DFT results

the first intermediate in the aqueous oxidation of the Si-Si bond of SiF3-SiH3 (a cluster model of silicon) by HO2⁻, 3 further explicit waters, etchant at 1 mol/L, multistep oxidation; at this point: adduct | ωB97M-V/SMD//B3LYP-D4 | net atomic charge of the leaving Si from IAO population analysis: 0.26 e | Wiberg bond index of the newly formed Si–O bond: 0.70